ScCuIn (Pmma); r2SCAN meta-GGA; 5p-projected electron count per In site in the occupied bands 2.6; band center ε_5p − EF of occupied In states -2.87 eV